Simulation summary

DFT-HSE06 gives a Cd_Si center in diamond cubic silicon (global-minimum configuration found for each charge state) (remark: the spin is unsure) a formation energy change ΔE_form of the defect in charge state 0 for a -1.5% hydrostatic change in cell volume of 98 meV, a formation energy change ΔE_form of the defect in charge state 0 for a +1.5% hydrostatic change in cell volume of -98 meV, a change in defect formation energy at -2% biaxial strain in the (001) plane, most favorable orientation, charge state 0 of 8 meV, a change in defect formation energy at +2% biaxial strain in the (001) plane, most favorable orientation, charge state 0 of -246 meV, a change in defect formation energy at -1% strain under uniaxial stress along [110] for charge state 0, most favorable orientation of 5 meV and a change in defect formation energy at +1% strain under uniaxial stress along [110] for charge state 0, most favorable orientation of -94 meV. DFT-HSE06 gives interstitial C in 4H-SiC (space group P63mc) (in its lowest form at each charge) (remark: the spin is unsure; not checked against measurements) a formation energy change ΔE_form of the defect in charge state 0 for a -1.5% hydrostatic change in cell volume of 289 meV, a formation energy change ΔE_form of the defect in charge state 0 for a +1.5% hydrostatic change in cell volume of -281 meV, a change in defect formation energy at -2% biaxial strain in the (001) plane for charge state 0 of 704 meV, a change in defect formation energy at +2% biaxial strain in the (001) plane for charge state 0 of -721 meV, a change in defect formation energy at -1% strain under uniaxial stress along [100] for charge state 0, most favorable orientation of 38 meV and a change in defect formation energy at +1% strain under uniaxial stress along [100] for charge state 0, most favorable orientation of -198 meV. DFT-HSE06 gives a Mn_Hf center in monoclinic hafnium oxide (space group P2₁/c, #14) (global-minimum configuration found for each charge state) (remark: the supercell may bias an open shell's anisotropy; not checked against measurements) a formation energy change ΔE_form of the defect in charge state 0 for a -1.5% hydrostatic change in cell volume of -106 meV, a formation energy change ΔE_form of the defect in charge state 0 for a +1.5% hydrostatic change in cell volume of 111 meV, a change in defect formation energy at -2% biaxial strain in the (001) plane for charge state 0 of -398 meV, a change in defect formation energy at +2% biaxial strain in the (001) plane for charge state 0 of 315 meV, a strain-induced shift in formation energy for charge state q = 0, uniaxial stress along [100], ε = -1% of -31 meV and a strain-induced shift in formation energy for charge state q = 0, uniaxial stress along [100], ε = +1% of 34 meV.